Simulation summary

amorphous ternary oxide containing indium and zinc in a mole ratio of 1 to 3, O atom (bonded to 3 In and 1 Zn at 2.05 to 2.23 Å), defect-free quenched configuration #6 by r2SCAN with semicore states (remark: such values missed their lab check; a learned potential made the glass) → ¹⁷O quadrupolar coupling constant C_Q 3.62 MHz